DFT results

Task: estimate the r2SCAN meta-GGA result for CaSbO3 (R3).
Answer: m*_DOS (electrons) 1.0 m0, electron effective density of states (Nc) at room temperature 2.5e+19 cm⁻³, energy separation to the next conduction band 1.37 eV, hole mass 7.0 m0, hole density-of-states effective mass 16 m0 and N_V (300 K) 1.6e+21 cm⁻³

Q: What does r2SCAN meta-GGA give for Mn2HfS4 (P4122)?
A: The magnetic moment per atom is 0.00 Bohr magnetons per atom.